Calculated properties

With r2SCAN+rVV10, we obtain for Zn3O5C (C2, No. 5) a crystal density of 4.16 g/cm^3, an E_compound − E_competing phases of 204 meV atom⁻¹ and a crystal binding energy relative to isolated atoms of 4.44 eV per atom.

Calculations on GaInO2 (P2_1/m, No. 11) with DFT (r2SCAN) yield a crystal density of 6.33 g/cm^3, an E_compound − E_competing phases of 37 meV atom⁻¹, a crystal binding energy relative to isolated atoms of 4.38 eV per atom and an electronic density of states at the Fermi level N(E_F) of 0.08 per eV per atom.

With DFT (r2SCAN), we obtain for PtMgLa2Se5 (P2_1/c, No. 14) a crystal density of 6.36 g/cm^3, an E_compound − E_competing phases of 54 meV atom⁻¹ and a crystal binding energy relative to isolated atoms of 4.76 eV per atom.

Calculations on alpha-SeO2 (spin polarisation off) with r2SCAN+rVV10 yield a crystal density of 4.24 g/cm^3 and a crystal binding energy relative to isolated atoms of 3.55 eV per atom. When SeO2 (downeyite, P42/mbc) is measured, the density is 4.161 g/cm³ (X-ray).

With DFT (r2SCAN), we obtain for MnMo2B2 (P4/mbm, No. 127) a crystal density of 8.36 g/cm^3, an E_compound − E_competing phases of -64 meV atom⁻¹, a crystal binding energy relative to isolated atoms of 5.86 eV per atom and an electronic density of states at the Fermi level N(E_F) of 0.33 per eV per atom.

With DFT (r2SCAN), we obtain for Ga2O3 (Cc, No. 9) a crystal density of 4.46 g/cm^3, an E_compound − E_competing phases of 132 meV atom⁻¹ and a crystal binding energy relative to isolated atoms of 4.80 eV per atom. In the lab, Ga2O3 (C2/m) shows a cohesive energy of 4.94 eV per atom (heats of formation). In the lab, Ga2O3 (corundum, R-3c) shows a density of 6.44 g/cm³ (calculated from unit cell).

Calculations on HfWN3 (C2/m) (no spin) with DFT (r2SCAN) yield a crystal density of 10.67 g/cm^3 and a crystal binding energy relative to isolated atoms of 6.77 eV per atom.

With DFT (r2SCAN), we obtain for Tl2InTaS5 (Cc) a crystal density of 6.10 g/cm^3, an E_compound − E_competing phases of 55 meV atom⁻¹ and a crystal binding energy relative to isolated atoms of 4.05 eV per atom.

Calculations on Mg5B4 (P-3m1, No. 164) with DFT (r2SCAN) yield a crystal density of 2.22 g/cm^3 and an E_compound − E_competing phases of 15 meV atom⁻¹.

With r2SCAN+U, we obtain for NbGaCoO6 (P321, No. 150) a crystal density of 5.94 g/cm^3 and an E_compound − E_competing phases of 145 meV atom⁻¹.

Calculations on TeF6 (Pnma) with r2SCAN+rVV10 yield a crystal density of 4.17 g/cm^3, an E_compound − E_competing phases of -575 meV atom⁻¹ and a crystal binding energy relative to isolated atoms of 3.34 eV per atom. Experimentally, TeF6 (phase not stated) has a density of 4.006 g/cm³ (82 K, solidified gas).

Calculations on Pt9Si (Pmma, No. 51) with DFT (r2SCAN) yield a crystal density of 19.17 g/cm^3, an E_compound − E_competing phases of 105 meV atom⁻¹, a crystal binding energy relative to isolated atoms of 5.72 eV per atom and an electronic density of states at the Fermi level N(E_F) of 0.93 per eV per atom.

Calculations on Ru2Cu4Si (Cm) with DFT (r2SCAN) yield a crystal density of 9.47 g/cm^3, an E_compound − E_competing phases of 51 meV atom⁻¹ and an electronic density of states at the Fermi level N(E_F) of 0.34 per eV per atom.

With r2SCAN+rVV10, we obtain for Ga2BeTe2 (P-4m2, No. 115) a crystal density of 4.99 g/cm^3, an E_compound − E_competing phases of 113 meV atom⁻¹ and a crystal binding energy relative to isolated atoms of 3.23 eV per atom.

Calculations on GaPdF7 (C222_1, No. 20) with r2SCAN+rVV10 yield a crystal density of 5.00 g/cm^3, an E_compound − E_competing phases of 35 meV atom⁻¹ and a crystal binding energy relative to isolated atoms of 3.57 eV per atom.

Calculations on HfZrSnO5 (R-3m) with r2SCAN+rVV10 yield a crystal density of 7.19 g/cm^3, an E_compound − E_competing phases of 234 meV atom⁻¹ and a crystal binding energy relative to isolated atoms of 6.80 eV per atom.

With r2SCAN+rVV10, we obtain for PtSi2As4 (P2/m, No. 10) a crystal density of 6.15 g/cm^3, an E_compound − E_competing phases of 34 meV atom⁻¹ and a crystal binding energy relative to isolated atoms of 4.29 eV per atom.

Calculations on CuInO(AsO4) (C2/c) with r2SCAN+rVV10 yield a crystal density of 5.51 g/cm^3, an E_compound − E_competing phases of 72 meV atom⁻¹ and a crystal binding energy relative to isolated atoms of 4.39 eV per atom.

With DFT (r2SCAN), we obtain for GaScO2 (P-3m1, No. 164) a crystal density of 4.06 g/cm^3, an E_compound − E_competing phases of 300 meV atom⁻¹, a crystal binding energy relative to isolated atoms of 5.69 eV per atom and an electronic density of states at the Fermi level N(E_F) of 0.08 per eV per atom.

Calculations on CdGaAsO (P1) with r2SCAN+rVV10 yield a crystal density of 6.18 g/cm^3, an E_compound − E_competing phases of 86 meV atom⁻¹, a crystal binding energy relative to isolated atoms of 3.51 eV per atom and an electronic density of states at the Fermi level N(E_F) of 0.01 per eV per atom.

With DFT (r2SCAN), we obtain for AgPd3Ge (P2_1/c, No. 14) a crystal density of 10.59 g/cm^3, an E_compound − E_competing phases of 24 meV atom⁻¹, a crystal binding energy relative to isolated atoms of 4.15 eV per atom and an electronic density of states at the Fermi level N(E_F) of 0.27 per eV per atom.

With r2SCAN+rVV10, we obtain for YTaF8 (Pc) a crystal density of 5.75 g/cm^3, an E_compound − E_competing phases of 15 meV atom⁻¹ and a crystal binding energy relative to isolated atoms of 5.87 eV per atom.

With DFT (r2SCAN), we obtain for Lu2Sr2O5 (Cmcm, No. 63) a crystal density of 7.52 g/cm^3, an E_compound − E_competing phases of 53 meV atom⁻¹ and a crystal binding energy relative to isolated atoms of 6.37 eV per atom.

With DFT (r2SCAN), we obtain for SnSr3OS4 (R3c, No. 161) a crystal density of 3.99 g/cm^3, an E_compound − E_competing phases of 18 meV atom⁻¹ and a crystal binding energy relative to isolated atoms of 4.62 eV per atom.

With r2SCAN+U, we obtain for ZrMnO3 (R3c, No. 161) a crystal density of 5.28 g/cm^3 and an E_compound − E_competing phases of 28 meV atom⁻¹.

Calculations on Zr2Cu2O5 (P-1, No. 2) with DFT (r2SCAN) yield a crystal density of 6.04 g/cm^3, an E_compound − E_competing phases of 73 meV atom⁻¹ and a crystal binding energy relative to isolated atoms of 6.30 eV per atom.

Calculations on Zn5Rh6Hf (Cmmm, No. 65) with DFT (r2SCAN) yield a crystal density of 11.20 g/cm^3, an E_compound − E_competing phases of -4 meV atom⁻¹, a crystal binding energy relative to isolated atoms of 4.49 eV per atom and an electronic density of states at the Fermi level N(E_F) of 0.36 per eV per atom.

With DFT (r2SCAN), we obtain for NbSnSrN3 (P2_1/m, No. 11) a crystal density of 5.76 g/cm^3, an E_compound − E_competing phases of 26 meV atom⁻¹ and a crystal binding energy relative to isolated atoms of 5.17 eV per atom.

Calculations on AlGaMnTe4 (P-1, No. 2) with r2SCAN+rVV10 yield a crystal density of 4.91 g/cm^3, an E_compound − E_competing phases of 72 meV atom⁻¹ and a crystal binding energy relative to isolated atoms of 3.32 eV per atom.

With DFT (PBEsol), we obtain for LaFe5P3 (Cmcm) a crystal density of 7.21 g/cm^3, an E_compound − E_competing phases of 23 meV atom⁻¹ and an electronic density of states at the Fermi level N(E_F) of 0.56 per eV per atom.

Calculations on Ga3ZnMn4 (C2, No. 5) with DFT (r2SCAN) yield a crystal density of 7.09 g/cm^3, an E_compound − E_competing phases of 150 meV atom⁻¹, a crystal binding energy relative to isolated atoms of 2.92 eV per atom and an electronic density of states at the Fermi level N(E_F) of 0.54 per eV per atom.

With r2SCAN+U, we obtain for monoclinic NiNaO2 a crystal density of 4.80 g/cm^3 and an E_compound − E_competing phases of -28 meV atom⁻¹. When it is measured, the density is 4.72 g/cm³ (monoclinic low-temperature form).